Calculated properties

* loss of H⁺ from [Pt(NO3)(H2O)3]⁺ to give [Pt(NO3)(OH)(H2O)2] in water, ligand, in any protonation state: nitrate: ωB97M-V/SMD//B3LYP-D4 with 12 explicit outer waters plus a DLPNO-CCSD(T) correction found without them (remark: the same calculation in ωB97M-V/SMD missed its lab check; the method's mean absolute error on like measurements is 1.9 log units) pK_a at 25 °C 0.7